With rSCAN, we obtain for ZrGe$_2$ [I4/mmm] a DOS within ~0.2 eV of E$_F$ of 0.920 states/eV per atom, a mean magnitude of the group velocity on the Fermi surface of 4.234 10⁵ m/s and a total energy with respect to the P6222 structure of 207.5 meV/atom.

With GGA-PBEsol, we obtain for Zr2IrNiGe4 [Pm] a DOS within ~0.2 eV of E$_F$ of 0.357 states/eV per atom.

With GGA-PBEsol, we obtain for HfGe [Immm] (at the lattice parameters of TaGe) a DOS within ~0.2 eV of E$_F$ of 0.863 states/eV per atom and a mean magnitude of the group velocity on the Fermi surface of 4.029 10⁵ m/s.

Calculations on Sc$_5$Zn$_4$Al [P4/mmm] with OFR2 yield a DOS within ~0.2 eV of E$_F$ of 0.747 states/eV per atom.

Calculations on ZrVNi2Si4 [P4mm] with PBEsol+SOC yield a DOS within ~0.2 eV of E$_F$ of 0.715 states/eV per atom, a largest on-site spin moment of 0.163 μB and a maximum absolute site-resolved orbital moment m$_{orb}$ of 0.013 μB.

Calculations on BaAgAl$_6$ [P4/mmm] with MS2 yield a DOS within ~0.2 eV of E$_F$ of 0.278 states/eV per atom.

Calculations on Ni$_4$GeSi [P4/mmm] with GGA-PBEsol yield a DOS within ~0.2 eV of E$_F$ of 0.361 states/eV per atom.

Calculations on LaZn$_3$Al [I4mm] (uniaxial [110] strain of -0.8%) with WC yield a DOS within ~0.2 eV of E$_F$ of 0.446 states/eV per atom, a strain energy per atom of 0.349 meV/atom and an applied uniaxial stress (σ > 0 for tension) of -0.734 GPa.

With GGA-PBEsol, we obtain for Ti$_2$V$_2$Si$_2$C [Cm] (at p = 12 GPa) a DOS within ~0.2 eV of E$_F$ of 0.629 states/eV per atom.

With DFT-LDA, we obtain for Ta$_2$MnOs [P4/mmm] a DOS within ~0.2 eV of E$_F$ of 0.849 states/eV per atom, a mean magnitude of the group velocity on the Fermi surface of 3.008 10⁵ m/s, a spin polarisation of the electronic states near the Fermi level of 24.76 % and a largest on-site spin moment of 0.196 μB.

Calculations on fcc Ir [Fm-3m] with PBEsol+SOC yield a DOS within ~0.2 eV of E$_F$ of 0.923 states/eV per atom and a mean magnitude of the group velocity on the Fermi surface of 7.358 10⁵ m/s.

With vdW-DF2, we obtain for 1T-PdSe2 [P-3m1] a DOS within ~0.2 eV of E$_F$ of 0.472 states/eV per atom, a mean magnitude of the group velocity on the Fermi surface of 4.262 10⁵ m/s, a Voigt–Reuss–Hill shear modulus of 16.59 GPa, a VRH Young's modulus of 44.49 GPa, an elastic tensor component C$_{11}$ of 98.72 GPa and an elastic tensor component C$_{12}$ of 38.11 GPa.